First-principles data

At the r²SCAN level, neutral Mg on the Ir site in MgIrPtZn in F-43m, no. 216 (32-site supercell) shows a mean outward relaxation of the nearest neighbours around the defect of 0.084 Å and a maximum change in position of a host atom of 0.094 Å.
At the r²SCAN level, a neutral K vacancy (site 2 of 2) in K3Ta2FeO9 in P-3m1, no. 164 (30-site supercell) shows a mean outward relaxation of the nearest neighbours around the defect of 0.003 Å and a maximum change in position of a host atom of 0.111 Å.
According to r²SCAN, a neutral Ir vacancy (site 3 of 3) in Ta3Ir5 in Cmmm, no. 65 (32-site supercell) has a mean outward relaxation of the nearest neighbours around the defect of -0.026 Å and a maximum change in position of a host atom of 0.208 Å.
According to r²SCAN, a neutral Zn vacancy (site 3 of 4) in AgCu4Zn8 in C2/m (26-atom cell) has a mean outward relaxation of the nearest neighbours around the defect of -0.065 Å and a maximum change in position of a host atom of 0.215 Å.
According to r²SCAN, a neutral W vacancy (next to 4 Mo and 4 W) in ordered W0.75Mo0.25 in Fm-3m, no. 225 (32-site supercell) has a mean outward relaxation of the nearest neighbours around the defect of -0.018 Å and a maximum change in position of a host atom of 0.027 Å.
According to r2SCAN+D3(BJ), neutral Se on the Te site (site 3 of 6) in Bi4Sb2Se3Te6 in P3m1, no. 156 (60-site supercell) has a mean outward relaxation of the nearest neighbours around the defect of -0.053 Å and a maximum change in position of a host atom of 0.164 Å.
At the r²SCAN level, a neutral Cd vacancy (site 2 of 2) in ordered Cd0.75Zn0.25O in Cmmm, no. 65 (32-site supercell) shows a mean outward relaxation of the nearest neighbours around the defect of 0.132 Å and a maximum change in position of a host atom of 0.159 Å.
At the r²SCAN level, a neutral La vacancy in LaAu2Zn2 in I4/mmm, no. 139 (25-site supercell) shows a mean outward relaxation of the nearest neighbours around the defect of 0.020 Å and a maximum change in position of a host atom of 0.066 Å.
At the r²SCAN level, a neutral Ir vacancy in Zr4IrGa in I422, no. 97 (24-site supercell) shows a mean outward relaxation of the nearest neighbours around the defect of 0.012 Å and a maximum change in position of a host atom of 0.044 Å.
At the r²SCAN level, a neutral O vacancy (next to 1 Hf and 2 Mn) in HfMnO4 in P2/c, no. 13 (24-site supercell) (remark: not the ground state) shows a mean outward relaxation of the nearest neighbours around the defect of 0.071 Å and a maximum change in position of a host atom of 0.204 Å.
According to r2SCAN+rVV10, a neutral Cl vacancy (site 4 of 6) in MoNCl3 in P-1, no. 2 (40-site supercell) has a mean outward relaxation of the nearest neighbours around the defect of 0.314 Å and a maximum change in position of a host atom of 0.369 Å.
According to r²SCAN, neutral Mn on the Mg site (next to 1 Bi, 10 Mg and 1 Mn) in Mg14MnBi in P-6m2, no. 187 (32-site supercell) has a mean outward relaxation of the nearest neighbours around the defect of -0.044 Å and a maximum change in position of a host atom of 0.108 Å.
At the r²SCAN level, a neutral Ge vacancy (site 12 of 13) in SnGe13 in R3m, no. 160 (42-site supercell) shows a mean outward relaxation of the nearest neighbours around the defect of -0.311 Å and a maximum change in position of a host atom of 0.354 Å.
At the r²SCAN level, a neutral Ga-on-In antisite in InGaAsSb in P-4m2 (32-atom cell) shows a mean outward relaxation of the nearest neighbours around the defect of -0.132 Å and a maximum change in position of a host atom of 0.144 Å.
At the rev-vdW-DF2 level, neutral Mo on the Te site in ordered W0.75Mo0.25S1.5Te0.5 in P-6m2, no. 187 (36-site supercell) shows a mean outward relaxation of the nearest neighbours around the defect of -0.132 Å and a maximum change in position of a host atom of 0.152 Å.
According to r²SCAN, a neutral Co vacancy in Zr2CoNi9 in P4/mmm, no. 123 (48-site supercell) has a mean outward relaxation of the nearest neighbours around the defect of -0.040 Å and a maximum change in position of a host atom of 0.081 Å.